Formula  Symmetry  System  Functional  Result
monoclinic TaBiBa₂O₆  -  under uniaxial strain of -1% in the [001] direction  r2SCAN  lowest zone-center optical phonon frequency (negative if imaginary) 48.55 cm⁻¹; ⟨ε_∞⟩ 5.130; isotropically averaged refractive index n(λ → ∞) 2.265
Ti₂Zr₃Zn  P4/mmm, #123  -  PBEsol  lowest zone-center optical phonon frequency (negative if imaginary) 75.99 cm⁻¹
Zn₂Rh₄HfSi  P4/mmm, #123  -  PET-MAD-S 1.6 (machine-learned potential)  lowest zone-center optical phonon frequency (negative if imaginary) 97.52 cm⁻¹
NiMg  P4/mmm, #123  -  HSE06  lowest zone-center optical phonon frequency (negative if imaginary) 267.5 cm⁻¹